Calculations on Ta6NbC7 (space group R-3m) with r2SCAN yield a formation enthalpy of -0.7 eV per atom.
Calculations on PbSnNF (space group Pmm2) with rev-vdW-DF2 (remark: without LO-TO splitting) yield a highest optical phonon frequency at Γ of 467 1/cm.